Formula	Space group	Theory	Density [g/cm³]	Energy above competing phases [meV/atom]
Li₂Ni₃RuO₈	C2/m	r²SCAN+U	5.00	14
Tl₂HgO₂	Pbam	rev-vdW-DF2	7.85	188